DFT results

dried non-crystalline SiO2 with strained, surface-exposed Si and free OH at an areal density of 1.4 nm⁻², C atom (bonded to 3 H and N; one of 4 alike) of intact adsorbed SiMe2(NMe2)2, coverage 0.69 per nm² by PBEsol ΔSCF on r2SCAN+rVV10 geometries (remark: not checked against measurements; one small patch, and a learned potential made the glass; the surface is metastable, as it has a lower form) => core-level C 1s binding-energy shift (relative to C bonded to 3 H and N in gaseous SiMe2(NMe2)2) 0.80 eV